Simulation summary

[ωB97X-D3(BJ)] gaseous VCl3(NHtBu)⁺, singlet, cation of: (tert-butylamido)trichlorovanadium (remark: the ion is at best metastable): ∠(Cl–V–N)_max = 109 degrees